Computed values

Q: What does PBEsol give for Cd₈MgSnS₂Te₄Se₄ (P2/m, monoclinic)?
A: The average volume per atom is 23.7 Å³ per atom.

Task: estimate the MACE-MPA-0 (machine-learned potential) result for HfV₂WN₂ (P4mm, tetragonal).
Answer: average volume per atom 11.8 Å³ per atom